| Crystal | Space group | System | Method | Remark | Electron affinity (EA) [eV] | measured |
|---|---|---|---|---|---|---|
| Mo₃S₄Se₂ | - | 2D form | LDA | - | 4.01 | - |
| layered hexagonal AlN | P63/mmc | (10-10) surface, 14.3 Å film | PBE+D3 | - | 2.85 | AlN (P63mc): electron affinity 1.9 eV |
| GeSiO₄(110) surface | I4₁md, no. 109 | 6.5 Å film | PBE0 | - | 4.54 | - |
| CaH2O2 | P-3m1 | sheet, 2 layers | revPBE+D3(BJ) | - | 1.01 | - |
| γ-gallium selenide | R3m, no. 160 | 2D form, 2 layers | HSE06@PBE | - | 3.64 | GaSe (phase not stated): electron affinity 3.35 eV |
| hafnium titanate (HfTiO₄) | C2/m, no. 12 | (001) slab, 13.1 Å film | GGA-PBE | - | 3.50 | - |
| AuTlI₄ | P2₁/c, no. 14 | 2D form, 2 layers | HSE06@PBE | - | 5.44 | - |
| TaVO₅ | P2₁/m, no. 11 | 2D form, 2 layers | GGA-PBE | - | 6.84 | - |
| InGaN₂(112̄0) surface | P3m1, no. 156 | 8.4 Å film | HSE06@PBE | - | 4.43 | - |
| zincblende gallium antimonide(110) surface | - | 8.6 Å film | WC | - | 4.00 | electron affinity 4.06 eV (single crystal, (110) face, photoelectric threshold minus gap) |
| WSSe | P3̄m1, no. 164 | 2D form, 3 layers | HSE06@PBE | doubtful | 4.02 | - |
| InGa2As3 | Cmc21 | (010) surface, 7.1 Å film | GGA-PBEsol | - | 3.93 | - |
| wurtzite-derived magnesium germanium nitride(010) surface | - | 16.6 Å film | GGA-PBE | - | 3.34 | - |
| auric oxide (Au₂O₃) | Fdd2, no. 43 | (010) slab, 13.0 Å film | PW91 | - | 6.32 | - |
| GeSSe | P3m1, no. 156 | 2D form, 3 layers | HSE06+D3(BJ) | doubtful: the step to a band edge, which was taken from another method's bands, may not hold here | 5.37 | - |
| BiSb₃Te₆ | Cm, no. 8 | 2D form, 2 layers | PBE+D3(BJ) | - | 4.33 | - |